Q: What does optB88-vdW//r2SCAN+rVV10 give for the reaction HfCp(OMe)3 → Hf(C5H5)(OMe)2* + OMe* (HfCp(OMe)3 = (cyclopentadienyl)trimethoxohafnium) at a full inhibitor layer of butanethiol (bound by BuSH → C4H9S* + ½ H2; 6.1 per nm²), less one molecule per cell, on bare Cu(111) (1.48 nm² cell) (remark: not checked against measurements; the inhibitors move aside, over an unknown barrier)?
A: The ΔETS (vs. separated reactants) is 1.97 eV, the ETS − EIS, with the adsorbed state as initial state (IS) is 3.03 eV and the shift of the transition-state energy by the inhibitor, inhibited less uninhibited surface, each at its best site is 2.33 eV.

Q: What does r2SCAN+rVV10 give for the reaction Ir(acac)3 → IrC5H7O2* + C5H7O2* + C5H7O2* (in which further bonds part too; Ir(acac)3 = tris(acetylacetonato)iridium) on clean (100)-oriented TiN surface (1.78 nm² cell) (remark: this method missed its lab check on barriers; a structure isn't fully relaxed)?
A: The ΔETS (vs. separated reactants) is -3.56 eV.

Q: What does optB88-vdW//r2SCAN+rVV10 give for the reaction Ru(tmm)(CO)3 → C7H5O3Ru* + H* (by C-H scission; Ru(tmm)(CO)3 = tricarbonyl(trimethylenemethane)ruthenium) at a full inhibitor layer of acetic acid (bound by AcOH → C2H3O2* + ½ H2; 7.2 per nm²), less one molecule per cell, on bare Pt(111) (1.67 nm² cell) (remark: not checked against measurements; the top may be a constrained point on the way into the layer)?
A: The ΔETS (vs. separated reactants) is 1.86 eV and the shift of the transition-state energy by the inhibitor, inhibited less uninhibited surface, each at its best site is 4.07 eV.

Q: What does rev-vdW-DF2//r2SCAN+rVV10 give for the reaction Ru(tmm)(CO)3 → Ru(tmm)(CO)2* + CO (Ru(tmm)(CO)3 = tricarbonyl(trimethylenemethane)ruthenium) at a full inhibitor layer of butanethiol (bound by BuSH + F* → C4H9S* + HF; 4.2 per nm²) on non-crystalline HfO₂ with an areal fluorine density of 6.7 atoms nm⁻² (1.19 nm² cell) (remark: not checked against measurements; a higher saddle may lie on the way; a surface atom is drawn up, over an unknown barrier; an unconfirmed saddle; one patch of a glass that a learned potential made; the slab has a lower form)?
A: The ΔETS (vs. separated reactants) is 2.47 eV, the ETS − EIS, with the adsorbed state as initial state (IS) is 3.07 eV and the shift of the transition-state energy by the inhibitor, inhibited less uninhibited surface, each at its best site is 1.57 eV.